Calculated properties

1. ordered Hf0.5Ti0.5O2 (100) [No. 113], 9.4 Å film: PBEsol nearest-neighbor distance averaged over all atoms 1.888 angstrom, height difference between the highest and lowest nuclei in the film 9.095 angstrom, separation of the closest pair of atoms 1.808 angstrom
2. La2YLuO6 [P3m1], (11-20) surface, 7.6 Å film: PBE nearest-neighbor distance averaged over all atoms 2.222 angstrom, height difference between the highest and lowest nuclei in the film 6.332 angstrom, separation of the closest pair of atoms 2.079 angstrom
3. wurtzite ZnS [P63mc], (10-10) surface, 13.1 Å film: r²SCAN nearest-neighbor distance averaged over all atoms 2.288 angstrom, height difference between the highest and lowest nuclei in the film 11.28 angstrom, separation of the closest pair of atoms 2.203 angstrom
4. KInTe2 [I4/mcm], (101) surface, 5.5 Å film: PBEsol nearest-neighbor distance averaged over all atoms 2.977 angstrom, height difference between the highest and lowest nuclei in the film 4.075 angstrom, separation of the closest pair of atoms 2.791 angstrom
5. In3AuSn (010) [No. 8], 5.2 Å film: PBEsol nearest-neighbor distance averaged over all atoms 2.948 angstrom, height difference between the highest and lowest nuclei in the film 3.409 angstrom, separation of the closest pair of atoms 2.854 angstrom
6. TiCu (11-20) [No. 187], 6.6 Å film: PBEsol nearest-neighbor distance averaged over all atoms 2.535 angstrom, height difference between the highest and lowest nuclei in the film 5.340 angstrom, separation of the closest pair of atoms 2.507 angstrom
7. C54 titanium digermanide (100), 3.8 Å film: PBEsol nearest-neighbor distance averaged over all atoms 2.516 angstrom, height difference between the highest and lowest nuclei in the film 2.389 angstrom, separation of the closest pair of atoms 2.442 angstrom
8. ZrTiSeS2O3, 2D form: PBEsol nearest-neighbor distance averaged over all atoms 1.981 angstrom, thickness excluding van der Waals radii 5.997 angstrom, lattice parameter along the a axis 3.293 angstrom, length of lattice vector b 4.806 angstrom, average nearest-neighbor distance for sulfur atoms 2.114 angstrom, average nearest-neighbor distance for oxygen atoms 1.882 angstrom
9. Hf2TaNbC4 [C2/m], (010) surface, 4.8 Å film: PBE nearest-neighbor distance averaged over all atoms 2.195 angstrom, height difference between the highest and lowest nuclei in the film 3.230 angstrom, separation of the closest pair of atoms 2.150 angstrom
10. CSi7 (11-20) [No. 160], 5.5 Å film: PBEsol nearest-neighbor distance averaged over all atoms 2.167 angstrom, height difference between the highest and lowest nuclei in the film 4.565 angstrom, separation of the closest pair of atoms 1.607 angstrom
11. Ba2YNbO6 [Fm-3m], (110) surface, 9.0 Å film: r²SCAN nearest-neighbor distance averaged over all atoms 2.153 angstrom, height difference between the highest and lowest nuclei in the film 8.513 angstrom, separation of the closest pair of atoms 1.836 angstrom
12. Y2O2Se [P-3m1], (11-20) surface, 5.8 Å film: PBE nearest-neighbor distance averaged over all atoms 2.345 angstrom, height difference between the highest and lowest nuclei in the film 4.321 angstrom, separation of the closest pair of atoms 2.157 angstrom